Calculated properties

At the r2SCAN+rVV10 level, the P-3m1 Ta<sub>2</sub>C(0001)/I4/mmm BaO<sub>2</sub>(001) interface (remark: this method failed a lab check: work of separation) shows a W<sub>sep</sub> of 5.72 J/m2.
At the r2SCAN+rVV10 level, Ta-terminated tungsten carbide-structured TaN(10−11) with a Tl(0001) overlayer shows a W<sub>sep</sub> of 2.17 J/m2, a work of adhesion (lesser of the work of separation and twice the metal surface energy) of 0.938 J/m2, an angle of contact of 0 ° and an equilibrium interface separation d<sub>eq</sub> of 2.58 angstrom.